DFT results

Compound, Symmetry, Case, Functional, Remark, Result
CH3NH(a) → CH2NH(a) + H(a) on the Ru(0001) facet, -, -, harmonic transition-state theory on RPBE//rev-vdW-DF2, -, "log10 of the rate constant of the forward reaction in s⁻¹ at 200 °C 7.2; log10 of the rate constant of the forward reaction in s⁻¹ at 300 °C 8.1; log10 of the rate constant of the forward reaction in s⁻¹ at 400 °C 8.8; log10 of the reverse rate constant in s⁻¹ at 300 °C, per site at unit coverages 6.8"
HfF4 adsorbed on the clean Cu2O(111) surface, -, "undissociated, 0.81 molecules/nm²", r2SCAN+rVV10, "not checked against measurements; distant slab atoms move, so it may depend on the cell's size; the surface is metastable, as it has a lower form", adsorbate binding energy Eb (more negative = stronger binding) -2.31 eV
a-TiO2 slab with 4.1 surface OH per nm², -, "reaction O-[C4H12NSi]* + Ti(NMe2)4 → O-Ti(NMe2)3* + [C4H12NSi]NMe2* (Ti(NMe2)4 = tetrakis(dimethylamido)titanium) at a full inhibitor layer of bis(dimethylamino)dimethylsilane (bound by SiMe2(NMe2)2 + H* → SiC4H12N* + C2H7N; 2.0 per nm²), less one molecule per cell,, 1.46 nm² supercell, gas pressure 10 Pa", transition-state theory on rev-vdW-DF2//r2SCAN+rVV10, "not checked against measurements; from a constrained structure, not a true saddle; one patch of a glass that a learned potential made; the product can fall back, so it assumes a further step that takes 1 s; the true top may be higher; with estimated vibrations", "log10(net TOF / s⁻¹) at 150 °C, without competing reactions -16.6; log10(net TOF / s⁻¹) at 250 °C, without competing reactions -14.9; log10(net TOF / s⁻¹) at 350 °C, without competing reactions -15.0"
amorphous HfO2 on monolayer WSe2, -, W atom (bonded to 5 Se at 2.49 to 2.53 Å and 2 W at 3.09 to 3.11 Å; 2.5 Å from the defect's centre; 3.1 Å into the monolayer WSe2 from the interface) at a Se vacancy (charge 0; 1.6 Å into the monolayer WSe2 from the interface) in a stack, r2SCAN ΔSCF on HSE06+D3(BJ) geometries, atoms' shifts narrowly missed their lab check; one small model of the interface, W 4f BE shift vs. the same atom without the defect -0.01 eV
"Hf(NEtMe)4 adsorbed on TiN(111), with a full layer of NH in the places of the next N", -, "coverage 0.68 per nm², intact", vdW-DF2, not checked against measurements; an idealized termination, adsorbate binding energy Eb (more negative = stronger binding) -0.87 eV
Pd6P, "P21/c, no. 14", -, RPBE//rev-vdW-DF2, not checked against measurements; counts from a falsely ferromagnetic state of an element, "heat of formation at 298 K from solid palladium and black phosphorus, with harmonic phonons -0.322 eV per atom"
HfO2 (hafnium oxide), "Pca21, no. 29", "interstitial aluminum (Al_{i}) diffusion, path: the lowest for long-range travel along one line, charge +1", r2SCAN, not checked against measurements, "lowest principal component of the activation elastic dipole tensor, transition state minus the orientation average of the ground state (positive if the crystal expands) -5.9 eV; middle eigenvalue of ΔP = P_saddle − ⟨P_ground state⟩, with ⟨ ⟩ the average over orientations (positive for lattice expansion) 2.5 eV; ΔP_max, largest principal elastic dipole of the transition state after subtracting the orientation-averaged ground-state dipole (positive for dilatation of the crystal) 11.6 eV"
cubic boron nitride, -, "point defect Si_{i}, 1 × 10²⁰ neutral defects per cubic centimeter", HSE06 (partly with r2SCAN force constants) + T-matrix and Boltzmann transport, "the same calculation in r2SCAN missed its lab check; from a small supercell, whose images affect the defect strongly", lattice thermal conductivity at 300 K with defect scattering from force-constant changes only (defect mass neglected) 273 W/(m K)
a-In–Ga–Zn–O with cation ratio In:Ga:Zn = 2:3:1, -, "O atom (of a hydroxyl; neighbours Ga at 1.90 Å (which has 4 O), Ga at 1.98 Å (3 O); H at 1.003 Å; 1.0 Å from the defect) at interstitial H (charge -1; as a hydroxyl; nearest metals Ga at 2.5 Å, Ga at 2.7 Å, In at 2.8 Å, In at 3.0 Å and Ga at 3.2 Å)", r2SCAN, "not checked against measurements; a learned potential made the glass; it may ionize in a larger cell; metals trap two of the electrons, and in HSE06 such forms are almost never as stable as charge +1; without the cell's charged background, about 0.2 eV higher per unit of positive charge; with the core hole its sign may differ", initial-state ΔBE(O 1s) vs. the O mean in the defect-free film 0.28 eV; initial-state ΔBE(O 1s) vs. the same atom without the defect 0.35 eV
gas-phase dissociative electron attachment e⁻ + MoO2Et → Mo(O)Et + O⁻, -, -, r2SCAN-D4//ωB97X-D3(BJ), not checked against measurements, thermochemical threshold at 0 K 5.50 eV
diamond cubic silicon, "Fd-3m, no. 227", "point defect In_{Si}, charge 0, spin 1/2, about Cs symmetry, nucleus: In with 4 Si at 2.52 to 2.60 Å, part of the defect, 2.6 Å from the atom with the most spin", HSE06, the cell is far too small for this state; the isotropic part lacks core polarization, ¹¹⁵In hyperfine A-tensor eigenvalue with the smallest absolute value 1.29 MHz; intermediate-magnitude principal value of the ¹¹⁵In hyperfine tensor -149 MHz; ¹¹⁵In hyperfine A-tensor eigenvalue with the largest absolute value -149 MHz
amorphous Al2O3 surface with OH at an areal density of 7.2 nm⁻², -, "O atom (bonded to C and Hf; accepting an H bond from O; one of 2 alike) of intact adsorbed Hf(OMe)4, coverage 0.90 × 10¹⁴ cm⁻²", r2SCAN on r2SCAN+rVV10 geometries, "one small patch, and a learned potential made the glass; the surface is metastable, as it has a lower form; partly dissociated, with a bond stretched by over 18%; a bond of the surface opens", net Bader charge of the oxygen atom in the ground state -1.22 e; Bader charge of O with the core hole (hole charge included) -0.71 e; gain in QTAIM electron population of the adsorbate due to the core hole (exaggerates the charge transfer) 0.16; spread of the O 1s initial-state shifts across like atoms (highest minus lowest) 0.21 eV